Calculated properties

We ran r2SCAN+rVV10 on NbSeS (P-3m1) and found that its ρ_calc is 5.38 g/cc, its E_hull (compound itself excluded from the hull) is 11 meV/atom, its cohesive energy Ec is 5.30 eV per atom and its DOS at the Fermi level is 0.39 per eV per atom.